Calculated properties

LuN (Fm3̄m) by G0W0 with the Wannier-Mott model (from r2SCAN) → energy of the lowest-lying direct excitonic state at the G₀W₀+BSE level 1.50 eV
cristobalite-type BPO₄ by G0W0 with the Bethe-Salpeter equation (from r2SCAN) → energy of the lowest-lying direct excitonic state at the G₀W₀+BSE level 10.24 eV, calculated exciton binding energy included in the optical gap 1.28 eV